| formula | functional | remark | minimum activation energy for surface diffusion by hopping [eV] |
|---|---|---|---|
| a single Co adatom on Cu(111) under 1.5% of biaxial compression | r2SCAN+rVV10 | not checked against measurements | 0.026 |